Computed values

Compound & Symmetry & Method & Mean Bader basin volume (Pb) [Å³] & Mean Bader basin volume (As) [Å³] & Mean Bader basin volume (O) [Å³] \\
\hline
Pb3(AsO4)2 & P2_1/c, no. 14 & r2SCAN & 21.7 & 7.8 & 14.9 \\